{"compound": "GaAl₃Si₂O₁₀", "space_group": "Pnn2, #34", "method": "HISS", "remark": "doubtful: it includes the strain energy of another functional's geometry", "E_mix (ref. Al₂SiO₅ and Ga₂SiO₅, both Pnnm) [meV per atom]": 3.362}